SOGGA run on TiNbMoSi5 (P4/mmm), on the lattice of TiNbMoAl5 finished: DOS near EF (about ±0.2 eV) = 0.982 states/eV per atom
SCAN run on Sn5Ge2Si3 (Imm2), -2.4% biaxial strain in the (100) plane finished: DOS near EF (about ±0.2 eV) = 0.105 states/eV per atom
r2SCAN run on CoNi3Cu2 (P2/m) finished: DOS near EF (about ±0.2 eV) = 0.782 states/eV per atom, spin polarisation near the Fermi level = -60.50 %, highest spin moment of any atom = 2.087 μ_B
LDA run on ZrPS (P4/nmm) finished: DOS near EF (about ±0.2 eV) = 0.325 states/eV per atom